Computed values

the zirconium nickel hydride Zr₄Ni₂H₉ (P-1) was studied in r2SCAN, where its resistivity–mean free path product along the worst axis equals 30.2 ×10⁻¹⁶ Ω m². ZrAg5 (C2/m) was studied in r2SCAN, where its resistivity–mean free path product along the worst axis equals 19.2 ×10⁻¹⁶ Ω m². HfZrCr₄ intermetallic (F222) was studied in r2SCAN, where its resistivity–mean free path product along the worst axis equals 50.9 ×10⁻¹⁶ Ω m². Fe₂Rh₃Pt₂ intermetallic (Cmmm) was studied in r2SCAN, where its resistivity–mean free path product along the worst axis equals 32.8 ×10⁻¹⁶ Ω m².